compound & space group & theory & remark & ΔE_mix vs. Amm2 Ti2TaPd3Ge3 and Amm2 Ti2TaNi3Ge3 [meV/atom] \\
\hline
Ge3Ni2PdTaTi2 & Amm2, #38 & DFT (r2SCAN) & doubtful: it includes the strain energy of another functional's geometry & 3.833 \\